DFT results

Calculations on an O atom (neighbours Ga at 1.92 Å (which has 4 O), Zn at 2.08 Å (4 O), Zn at 2.08 Å (4 O), In at 2.18 Å (5 O)) in glassy InGaZnO4 (defect-free, quenched sample 4, 1 eV broadening, energy scale calibrated to ZnO's measured peak) with r²SCAN with half a core hole (remark: such values missed their lab check; a learned potential made the glass) yield an oxygen K-edge photoabsorption onset (defined by σ reaching 0.25 Mb) of 532.07 eV, an absorption-weighted mean photon energy ⟨E⟩ at the O K edge from 528 to 548 eV of 538.74 eV and an O K-edge XAS peak position (only peak) of 536.6 eV. Calculations on an O atom (neighbours Ga at 1.85 Å (which has 4 O), Ga at 1.85 Å (4 O), In at 2.21 Å (6 O)) in amorphous In-Ga-Zn-O (In:Ga:Zn = 4:2:3) (defect-free, quenched sample 2, 1 eV broadening, energy scale calibrated to ZnO's measured peak) with LAK with a full core hole on r²SCAN geometries (remark: such values missed their lab check; a learned potential made the glass) yield an oxygen K-edge photoabsorption onset (defined by σ reaching 0.25 Mb) of 532.60 eV, an absorption-weighted mean photon energy ⟨E⟩ at the O K edge from 528 to 548 eV of 538.69 eV, a X-ray absorption peak energy E_p (O K edge, 1st of 3 peaks) of 535.4 eV, an energy position of oxygen K-edge XANES peak 2 of 3 of 537.6 eV and an energy of the 3rd of 3 peaks in the O K-edge XAS spectrum of 546.5 eV.